{"compound": "cubic Cs2KRhCl6", "space_group": "Fm-3m, no. 225", "method": "GGA-PBEsol", "static dielectric constant": 7.7}
{"compound": "cubic BaSrAuAs", "space_group": "F-43m, no. 216", "method": "GGA-PBEsol", "remark": "doubtful", "static dielectric constant": 39.0}